r2SCAN meta-GGA predicts that Hg3SSe2 (space group P3m1) (+1% uniaxial strain along [0001]) has a mean ε_trans of -0.324 %.
HSE06 hybrid DFT gives CuSnSb (space group P3m1) (remark: doubtful: it includes the strain energy of another functional's geometry) a formation enthalpy of 0.11 eV per atom.
HSE06 hybrid DFT predicts that CdSe (space group P42/mnm) (+4.5% biaxial strain in the (100) plane) has a calculated energy band gap of 1.38 eV. Experiment gives unstrained CdSe (hexagonal, point group 6mm) a band gap of 1.67 eV (single crystal, 298 K, direct).
rev-vdW-DF2 predicts that LiNbS3 (space group Amm2) has a calculated energy band gap of 0.25 eV.
DFT (PBEsol) predicts that Hf2CN4 (space group P-3m1) (+3% biaxial strain in the (0001) plane, other dimensions held) has a m_e* of 0.99 mₑ.
HSE06 hybrid DFT gives Ti2WGe2 (space group P4/mbm) a DOS near E_F (about ±0.2 eV) of 0.263 states/eV per atom, a C11 of -46.31 GPa, a C12 of 562.5 GPa, a C13 of 103.3 GPa, a C33 of 262.4 GPa and a C44 of 126.1 GPa.
r2SCAN meta-GGA gives ScTiZr6 (space group P-6m2) a unit-cell parameter a of 6.437 Å, a unit-cell parameter c of 5.069 Å, a calculated density of 5.845 g/cm3 and a mean distance to the closest neighbouring atom of 3.129 Å.
DFT (PBEsol) gives RbMg4Sb3 (space group P4/mmm) a bulk modulus K of 23 GPa.
HSE06 hybrid DFT gives V7AlN2 (space group Fm-3m) a volume per atom of 11.7 A^3/atom.
DFT (PBEsol) gives SbGaO3 (space group Cm) (remark: without LO-TO splitting) a highest optical phonon frequency at Γ of 662 cm-1.
SOGGA11 predicts that MgZrTe2 (space group P63/mmc) has a calculated energy band gap of 0.15 eV.
HSE12s gives C10H14N4O3 (space group P-1) a calculated lowest direct bandgap of 3.611 eV.
PBEsol+DMFT gives W2Au10Zn3Pd (space group Amm2) (-0.5% biaxial strain in the (001) plane) a long-time d-shell moment in the paramagnet (maximum over sites) of 0.016 μB, a highest instantaneous on-site magnetic moment of the d electrons of 0.665 μB and a mass enhancement factor of 1.002.
HSE06 hybrid DFT predicts that GaAl5As4Sb2 (space group P3m1) (+5.4% shear strain between [0001] and [1-100]) has a calculated energy band gap of 0.56 eV.
DFT (PBEsol) gives V4Zn4Co (space group I4/mmm) a formation enthalpy of -0.02 eV per atom.
HSE06+D3 gives Sn6H16O4P2 (space group P-1) a m_e* of 0.57 mₑ.
DFT-LDA gives Rh7Au2 (space group P-31m) a DOS near E_F (about ±0.2 eV) of 1.635 states/eV per atom.
OFR2 predicts that MoRu4Co3 (space group Cmm2) (at 1.5 GPa) has a DOS near E_F (about ±0.2 eV) of 1.014 states/eV per atom, a spin polarization near the Fermi level of -2.76 % and a largest on-site spin moment of 0.921 μB.
r2SCAN meta-GGA gives VWO5 (space group Cm) an average first-shell bond length around the V site of 1.620 Å.
r2SCAN meta-GGA gives ZrSiO4 (space group I41/amd) (+2% biaxial strain in the (110) plane, other dimensions held) an E(ε) − E(0) of 13.42 meV atom⁻¹ and a half-trace of the in-plane stress tensor (compression negative) of 9.923 GPa.
GW (G₀W₀@HSE06) gives VS2H (space group R3m) (+2% uniaxial strain along [1-100]) a calculated lowest direct bandgap of 2.923 eV.
vdW-DF2 predicts that Ca2HfTiO6 (space group I4/m) (+1.6% uniaxial strain along [100]) has a volume per atom of 12.9 A^3/atom.
DFT (PBEsol) predicts that Mn8Cr (space group I4/mmm) has a unit-cell parameter a of 8.289 Å, a unit-cell parameter c of 2.765 Å, a calculated density of 8.590 g/cm3 and a mean distance to the closest neighbouring atom of 2.379 Å.
HSE06 hybrid DFT gives Y2ScGaN4 (space group C2) a calculated energy band gap of 1.66 eV.